Calculated properties

formula & space group & case & theory & remark & result \\
\hline
Ni6AuCu2Sn3 & I4/mmm & neutral Sn-on-Cu antisite, 24-atom cell & DFT-LDA & - & density of electronic states g(E) within roughly 0.4 eV on either side of the Fermi level 0.536 states/eV per atom \\
Au$_{5}$Ag & Cmmm & Pd dopant on an Ag site ($\mathrm{Pd_{Ag}}$), on 1 of 6 sublattice sites & BEEF-vdW & - & density of electronic states g(E) within roughly 0.4 eV on either side of the Fermi level 0.281 states/eV per atom \\
La$_{3}$ZnO$_{6}$ & Cmc2$_{1}$ & neutral Zn-on-La antisite defect ($\mathrm{Zn_{La}}$) (site 1 of 2), supercell size: 40 atoms & optB88-vdW & - & density of electronic states g(E) within roughly 0.4 eV on either side of the Fermi level 0.948 states/eV per atom \\
Pd$_{2}$Se$_{3}$ & R$\bar{3}$c & neutral Se-on-Pd antisite defect ($\mathrm{Se_{Pd}}$), supercell size: 30 atoms & r2SCAN meta-GGA & - & density of electronic states g(E) within roughly 0.4 eV on either side of the Fermi level 0.492 states/eV per atom \\
TiRhPtPd & P$\bar{1}$ & - & HISS+SOC & - & density of electronic states g(E) within roughly 0.4 eV on either side of the Fermi level 0.485 states/eV per atom \\
KNaCd2BiSb & Cm & - & r2SCAN meta-GGA & - & density of electronic states g(E) within roughly 0.4 eV on either side of the Fermi level 0.086 states/eV per atom \\
LaNi$_{4}$Si & Cmmm & - & HSE06 hybrid DFT & - & density of electronic states g(E) within roughly 0.4 eV on either side of the Fermi level 0.419 states/eV per atom \\
NbNiAl$_{2}$ & I$\bar{4}$m2 & Cd dopant on an Al site ($\mathrm{Cd_{Al}}$) (site 2 of 2), with 10% cadmium & AM05 & - & density of electronic states g(E) within roughly 0.4 eV on either side of the Fermi level 0.749 states/eV per atom \\
W$_{2}$Ir$_{9}$Pt & P4/mmm & neutral Ir-on-Pt antisite defect ($\mathrm{Ir_{Pt}}$), supercell size: 48 atoms & HISS & - & density of electronic states g(E) within roughly 0.4 eV on either side of the Fermi level 0.407 states/eV per atom \\
HfTi2VO8 & Immm & - & DFT (PBEsol) & - & density of electronic states g(E) within roughly 0.4 eV on either side of the Fermi level 0.290 states/eV per atom; DOS spin polarization near E$_{F}$ 87.34 %; polycrystalline shear modulus in the Voigt-Reuss-Hill approximation 105.0 GPa; Young's modulus (Voigt–Reuss–Hill average) 273.0 GPa; maximum site-projected spin moment 0.742 μ_B; Poisson's ratio (Voigt–Reuss–Hill average) 0.300 \\
La$_{2}$Pt$_{6}$Pd$_{2}$P & Cm & neutral Pt vacancy ($\mathrm{V_{Pt}}$) (6-fold site), supercell size: 33 atoms & HSEsol & - & density of electronic states g(E) within roughly 0.4 eV on either side of the Fermi level 0.355 states/eV per atom \\
BaSr$_{2}$Ag$_{6}$ & P6/mmm & Zn dopant on an Ag site ($\mathrm{Zn_{Ag}}$), on 1 of 18 sublattice sites & HSE06 hybrid DFT & - & density of electronic states g(E) within roughly 0.4 eV on either side of the Fermi level 0.375 states/eV per atom \\
Ba$_{4}$Mg$_{3}$Zn & P4/mmm & - & r2SCAN meta-GGA & - & density of electronic states g(E) within roughly 0.4 eV on either side of the Fermi level 0.900 states/eV per atom \\
Mg$_{2}$CuPt$_{11}$Ga$_{2}$ & Cm & distant dopant pair & r2SCAN meta-GGA & - & density of electronic states g(E) within roughly 0.4 eV on either side of the Fermi level 0.618 states/eV per atom; binding energy E$_{b}$ of the defect pair (negative for attraction) -0.267 eV \\
CrMnAs & P4/nmm & vanadium dopant on a Mn site, on 1 of 8 sublattice sites & DFT (PBEsol) & - & density of electronic states g(E) within roughly 0.4 eV on either side of the Fermi level 0.929 states/eV per atom; DOS spin polarization near E$_{F}$ -1.57 %; net μ$_{spin}$ per cell 1.571 μ_B; maximum site-projected spin moment 2.701 μ_B \\
CaAlF$_{6}$ & Fm$\bar{3}$m & neutral Ca-on-Al antisite defect ($\mathrm{Ca_{Al}}$), supercell size: 32 atoms & MN15-L & - & density of electronic states g(E) within roughly 0.4 eV on either side of the Fermi level 1.104 states/eV per atom \\
Hf$_{8}$Si & I4/mmm & vanadium dopant on a Hf site (next to 10 Hf and 2 Si), on 1 of 24 sublattice sites & r2SCAN meta-GGA & - & density of electronic states g(E) within roughly 0.4 eV on either side of the Fermi level 0.962 states/eV per atom \\
Ge$_{3}$Sb$_{2}$SeTe$_{5}$ & P1 & Bi dopant on a Ge site ($\mathrm{Bi_{Ge}}$) (site 2 of 3), on 1 of 9 sublattice sites & DFT-LDA & - & density of electronic states g(E) within roughly 0.4 eV on either side of the Fermi level 0.350 states/eV per atom \\
Si$_{7}$C & Pm & P dopant on a Si site ($\mathrm{P_{Si}}$) (site 5 of 7), with 7.14% phosphorus & r2SCAN meta-GGA & - & density of electronic states g(E) within roughly 0.4 eV on either side of the Fermi level 0.190 states/eV per atom \\
NbAu$_{2}$ & P6/mmm & Zn dopant on a Nb site ($\mathrm{Zn_{Nb}}$), on 1 of 9 sublattice sites & HSE06 hybrid DFT & - & density of electronic states g(E) within roughly 0.4 eV on either side of the Fermi level 0.325 states/eV per atom \\
Sc4PtZn2Ga & R-3m & - & HSE06 hybrid DFT & - & density of electronic states g(E) within roughly 0.4 eV on either side of the Fermi level 0.389 states/eV per atom \\
chi-WCo$_{3}$ & - & Hf dopant on a W site ($\mathrm{Hf_{W}}$), on 1 of 6 sublattice sites & r2SCAN meta-GGA & - & density of electronic states g(E) within roughly 0.4 eV on either side of the Fermi level 0.589 states/eV per atom; DOS spin polarization near E$_{F}$ -10.59 % \\
Mg3ZnIn2 & P4/mmm & neutral Mg-on-In antisite, 24-atom cell & r2SCAN meta-GGA & - & density of electronic states g(E) within roughly 0.4 eV on either side of the Fermi level 0.364 states/eV per atom \\
SrYGa & P4/nmm & neutral H in an interstitial position ($\mathrm{H_{i}}$), supercell size: 24 atoms & r²SCAN+SOC & doubtful: the cells may differ in a second way, such as a distortion that only some of them made, so their differences needn't come from the stated change & density of electronic states g(E) within roughly 0.4 eV on either side of the Fermi level 0.450 states/eV per atom \\